Formula  Space group  Case  Method  Remark  Result
transfer of one iodine atom from AlI3* to the surface, leaving AlI2*, on Cl-modified IrAl(110) (Al/Ir-terminated, 7.8 preadsorbed Cl/nm²)  -  slab area 1.02 × 10⁻¹⁴ cm² per cell  rev-vdW-DF2  this method missed its lab check on clean surfaces' barriers; the barrier may be too high, as the path starts above the reactants' lowest state; any barrier to entering the layer is left out; the saddle is mainly another motion than the bond's breaking  energy of the transition state relative to the gas-phase reactant -0.25 eV
SiH3Cl* → SiH2Cl* + H* step on IrSi(011) with Si termination, axes b < a < c, and 8.9 Cl per nm² preadsorbed  -  slab area 1.57 × 10⁻¹⁴ cm² per cell  harmonic transition-state theory on optB88-vdW//rev-vdW-DF2  the same calculation in rev-vdW-DF2 missed its lab check on clean surfaces' barriers; the saddle has no imaginary mode on a rigid slab; any barrier to entering the layer is left out; DFT didn't follow the whole path  log10 of the reaction probability per collision from the gas (300 °C, if the layer doesn't block it) -6.5
amorphous SiBCN with 8% H (modelled as Si28B24N54C8H10)  -  reaction B-C + CH3OH → B-OCH3 + H-C of one molecule with one B-C bond, at one 1.55 Å bond picked as typical, with the attacked B bonded to 2 N and 1 C, and the leaving C to 2 B and 2 Si at angles of 99°, 111° and 118° to the bond, in the product  r²SCAN+rVV10  the glass is a bond-switching model  distance from the attacked B to the leaving C 2.75 Å; distance from the attacked B to the molecule's O 1.36 Å; distance from the molecule's O to the transferred H 2.73 Å; distance from the leaving C to the transferred H 1.06 Å
bare Al(111)  -  ordered monolayer of the thiol C7H8S (R-SH → RS* + ½ H2, R = benzyl), 4.15 molecules per nm², 2 per cell  BEEF-vdW on rev-vdW-DF2 geometries  not checked against measurements  work function of the uncoated surface 4.27 eV
GaSb  F-43m  recoiling Sb atom, bonded to 4 Ga, 144-atom cell at 0 K, kicked along [-0.08 -1 -0.75], 33° from pointing at a bonded neighbour, on a line that passes 0.7 Å from the Sb atom 4.3 Å ahead, one trajectory after a recoil of 17.2 eV  r²SCAN molecular dynamics  -  kinetic energy of the struck atom (at 7.33 fs) 16.47 eV; kinetic energy of the struck atom (at 11.77 fs) 15.25 eV; kinetic energy of the struck atom (at 16.41 fs) 13.42 eV; kinetic energy of the struck atom (at 24.06 fs) 10.28 eV; kinetic energy of the struck atom (at 35.81 fs) 8.14 eV; kinetic energy of the struck atom (at 51.71 fs) 5.92 eV
amorphous In-Ga-Zn oxide (In:Ga:Zn = 2:3:1)  -  O atom (bonded to 3 In and 1 Zn; to 2 In and 1 Zn without the defect; 3.21 Å from the defect) at an O vacancy (charge +2; the missing O was bonded to 2 In and 2 Zn; nearest metals In at 1.8 Å, Zn at 2.0 Å, Zn at 2.3 Å, In at 3.0 Å and Ga at 3.3 Å)  LAK on r²SCAN geometries  such values missed their lab check; a learned potential made the glass  quadrupole coupling C_Q of ¹⁷O 1.49 MHz
CH3OH(a) → CH3(a) + OH(a) on Mo(110) precovered with 1.8 × 10¹⁴ CH2CHCHCH2/cm²  -  slab area 1.12 × 10⁻¹⁴ cm² per cell  rev-vdW-DF2  the layer has a lower arrangement that the search missed  C-O distance in the transition state (breaking bond) 2.10 Å; magnitude of the transition state's imaginary frequency (rigid slab) 407 cm-1; net Bader charge on the adsorbate in the transition state -0.46 e; zero-point correction to the forward barrier -0.16 eV
non-crystalline In–Ga–Zn oxide with [In]:[Ga]:[Zn] = 5:1:6  -  In atom (bonded to 6 O; 2.81 Å from the defect) at interstitial H (charge +1; as a hydroxyl; nearest metals In at 2.6 Å, Zn at 2.7 Å, In at 2.8 Å, In at 2.8 Å and Ga at 2.9 Å)  r2SCAN meta-GGA  such values missed their lab check, which had only other elements; a learned potential made the glass  quadrupole coupling C_Q of ¹¹⁵In 150 MHz; field-gradient asymmetry η 0.15
B adatom on Au(111)  -  -  transition-state theory on RPBE with r²SCAN+rVV10's prefactor  the same calculation in r2SCAN+rVV10 missed its lab check on barriers; only a scale, as the barrier is under 3 kT  rate per path of hopping in the easiest direction (100 °C) 1.2e+12 s⁻¹; rate per path of hopping in the easiest direction (250 °C) 2.6e+12 s⁻¹; rate per path of hopping in the easiest direction (400 °C) 4e+12 s⁻¹
low-cristobalite SiO2(101) carrying 4.9 single (Q³) SiOH groups per 100 Å²  -  reaction O-Zr(C5H5)(NMe2)2* + NH3 → O-Zr(NH2)(NMe2)2* + CpH (co-reactant's ligand exchange; following O-H* + ZrCp(NMe2)3 → O-Zr(C5H5)(NMe2)2* + HNMe2; the grafted Zr is bonded to one O of the surface), simulation box cross-sectional area: 1.63 nm2  transition-state theory on r²SCAN+rVV10  this method missed its lab check on barriers; a barrierless path may exist; a higher saddle may lie on the way; the products lie above the transition state  log10 of the rate of crossing the barrier in s⁻¹ (from the gas at 1 Torr, per free site, 100 °C) -8.3; log10 of the rate of crossing the barrier in s⁻¹ (from the gas at 1 Torr, per free site, 200 °C) -5.9; log10 of the rate of crossing the barrier in s⁻¹ (from the gas at 1 Torr, per free site, 300 °C) -4.3; log10 of the rate of crossing the barrier in s⁻¹ (from the gas at 1 Torr, per free site, 400 °C) -3.2; log10 of the rate constant of crossing the barrier in s⁻¹ (from the adsorbed state, 100 °C) -6.5; log10 of the rate constant of crossing the barrier in s⁻¹ (from the adsorbed state, 200 °C) -2.4
gaseous V(iPr)Cl3  -  name: trichloro(isopropyl)vanadium  CCSD(T)//ωB97X-D3(BJ)  not checked against measurements; spin-contaminated  anion vertical detachment energy 3.58 eV
non-crystalline In–Ga–Zn oxide with [In]:[Ga]:[Zn] = 4:1:1  -  O atom (bonded to 3 In; 2.99 Å from the defect) at interstitial H (charge -1; as H on metal; nearest metals Ga at 1.6 Å, In at 2.8 Å, In at 3.1 Å, In at 3.3 Å and Ga at 3.3 Å)  HSE06 on r²SCAN geometries  such values missed their lab check; a learned potential made the glass; usually not the lowest form at this charge  quadrupole coupling C_Q of ¹⁷O 6.48 MHz